Calculated properties

MgRh2S4 [Fd-3m]
functional: vdW-DF2
calculated band gap: 0.88 eV

ordered Mg<sub>0.5</sub>Cd<sub>0.5</sub>S<sub>0.75</sub>Se<sub>0.25</sub> [C2]
functional: HSE
total-energy difference E − E(ordered Amm2): 0.226 meV per atom

ordered TiTe<sub>1.25</sub>S<sub>0.75</sub> [Cm]
functional: rVV10
E<sub>form</sub>: -0.94 eV/atom

PdAuIn [I4mm], -1.5% uniaxial strain along [001]
functional: DFT-LDA
average DOS within approximately ±0.2 eV of the Fermi level: 0.363 states/eV per atom
mean Fermi velocity ⟨v<sub>F</sub>⟩: 10.34 10⁵ m/s

Cd<sub>2</sub>WVN<sub>4</sub> [P-6m2]
functional: AM05
average DOS within approximately ±0.2 eV of the Fermi level: 0.351 states/eV per atom
spin polarization near E<sub>F</sub>: -35.52 %
largest local spin magnetic moment μ<sub>spin</sub>: 0.302 μ_B

TlHF<sub>2</sub> [R-3m]
functional: SevenNet-0 (machine-learned potential)
bulk modulus B: 20 GPa

CdI2-type silicon(IV) sulfide [P-3m1]
functional: PET-OMat-S+D3(BJ) (machine-learned potential)
bulk modulus B: 51 GPa

Y<sub>3</sub>CoZn<sub>2</sub> [P4/mmm], at 1 GPa
functional: GGA-PBEsol
a: 3.405 Å
cell parameter along the c axis: 10.45 Å
ρ: 6.258 g/cm3
mean nearest-neighbour (NN) spacing: 2.941 Å
shortest Co–X distance (X in the first shell): 2.883 Å
distance from cobalt to the furthest atom in its first coordination sphere: 2.883 Å